Computed values

According to DFT-r2SCAN, Bi6O8Te (R-3, rhombohedral) has a G-modulus of 18 GPa and an elastic modulus (E) of 41 GPa.
According to DFT-r2SCAN, SrPtO3 (Cmcm, orthorhombic) has an elongation of the Wulff shape of 1.08, a flatness of the equilibrium crystal habit of 1.05, a surface area fraction of the dominant form on the equilibrium crystal shape of 45 %, a mean surface energy of the equilibrium morphology of 1.38 J/m², an energy of formation of a 5 nm nanocrystal of -1.583 eV atom⁻¹ and a sphericity Ψ of the equilibrium particle shape of 0.93.
According to DFT-r2SCAN, Nd11As12Se11 (Pm) has a formation enthalpy of -1.62 eV atom⁻¹.
At the r²SCAN+rVV10 level, Mg4In15Bi (P4/mmm, tetragonal) shows a formation enthalpy of -0.04 eV atom⁻¹.